Computed values

1. clean AlN(10-10), neutral Ca atom on Al's site, 1.23 nm² cell: RPBE//r2SCAN+rVV10 (remark: r2SCAN+rVV10 missed its lab check; includes a rearrangement of the surface) E_seg (layer 6 → top layer), negative if favorable -3.32 eV, ΔE_seg(L6→L2), negative for favourable segregation -0.60 eV, energy change on moving the atom from the sixth layer to the third layer -0.59 eV, segregation energy from the sixth to the fourth atomic layer, negative if favourable -0.29 eV